DFT results

r²SCAN0 run on MAX-phase Ti2GeC finished: bulk modulus B = 182 GPa; vs measured: bulk modulus 211 GPa (298 K, compression)
r²SCAN-L run on CoSb3 in Im-3 finished: computed smallest valence-to-conduction band separation at the same k-point = 0.25 eV; vs measured: band gap 0.23 eV (skutterudite)